DFT (r2SCAN) run on NbO (Pm-3m) finished: net magnetic moment = 0.00 μB per atom
r2SCANh run on SrAs2O6 (P-31m) finished: net magnetic moment = 0.00 μB per atom
r2SCAN+rVV10 run on Ag2 B1 Ga1 Se4 (#82) finished: net magnetic moment = 0.00 μB per atom
DFT (r2SCAN) run on Ga1 Zr2 (#140) finished: net magnetic moment = 0.00 μB per atom
DFT (r2SCAN) run on NaAlTiO4 (Pmc21) finished: net magnetic moment = 0.00 μB per atom
DFT (r2SCAN) run on Al2 Th1 (#227) finished: net magnetic moment = 0.00 μB per atom
DFT (r2SCAN) run on Ca2 Li1 (#129) finished: net magnetic moment = 0.00 μB per atom
DFT (r2SCAN) run on Al2 Mo1 Ti3 (#164) finished: net magnetic moment = 0.00 μB per atom
DFT (r2SCAN) run on B2 Ca2 Co1 Fe1 (#115) (remark: the magnetic order is undecided) finished: net magnetic moment = 0.00 μB per atom
r2SCAN+rVV10 run on Li2 O3 Si1 (#36) finished: net magnetic moment = 0.00 μB per atom
r2SCAN+rVV10 run on PrCoGe2 (Cmcm) (remark: 4f moments left out) finished: net magnetic moment = 0.00 μB per atom
r2SCAN+rVV10 run on Mn1 O4 Rb1 V1 (#173) finished: net magnetic moment = 0.00 μB per atom